DFT results

| Formula | System | Functional | Remark | Result |
|---|---|---|---|---|
| low-density a-InGaZnO4 model with ρ = 5.53 g·cm⁻³ | O atom (of a hydroxyl; neighbours In at 2.13 Å (which has 6 O), In at 2.13 Å (5 O); H at 0.972 Å; 0.97 Å from the defect) at interstitial H (charge +1; as a hydroxyl; nearest metals In at 2.6 Å, In at 2.7 Å, Zn at 2.8 Å, Zn at 3.0 Å and In at 3.1 Å) | r²SCAN | not checked against measurements; a learned potential made the glass; without the cell's charged background, about 0.2 eV higher per unit of positive charge; with the core hole its sign may differ | initial-state chemical shift of the O 1s binding energy from its mean in the defect-free film 1.23 eV; initial-state O 1s core-level binding energy shift relative to the same atom in the defect-free structure 1.34 eV |
| Mo(110) (clean surface) | Mo(CO)6 adsorbed on a full inhibitor layer of hexafluoroacetylacetone (enol) (bound by Hhfac → C5HO2F6* + ½ H2; 2.6 per nm²), 1.54 nm² surface unit cell | rev-vdW-DF2//r²SCAN+rVV10 | not checked against measurements | adsorption energy for molecular (undissociated) adsorption, negative if favourable -0.31 eV |